DFT results

Q: What does HSE06 hybrid DFT give for a calcium–tantalum defect pair (CaZr–TaZr) in monoclinic ZrO2 (charge -2, spin 1/2, about C1 symmetry, nucleus: Ca with 7 O at 2.22 to 2.43 Å, part of the defect, 3.31 Å from the atom with the most spin) (remark: the isotropic part lacks core polarization)?
A: The isotropic ⁴³Ca hyperfine coupling a is -0.39 MHz and the axial ⁴³Ca hyperfine coupling b (A∥ = a + 2b) is -0.14 MHz.

Q: What does r2SCAN on HSE06 geometries give for C on N's site next to Ca on Al's site in wurtzite AlN (P63mc) (charge +1, spin 1/2, about Cs symmetry, nucleus: Ca with 3 N at 2.17 to 2.23 Å and 1 C at 2.31 Å, part of the defect, 2.23 Å from the atom with the most spin) (remark: this charge is never the stable one; rough, as it's sensitive to the k-mesh; the isotropic part lacks core polarization)?
A: The isotropic ⁴³Ca hyperfine coupling a is -6.21 MHz and the axial ⁴³Ca hyperfine coupling b (A∥ = a + 2b) is -7.15 MHz.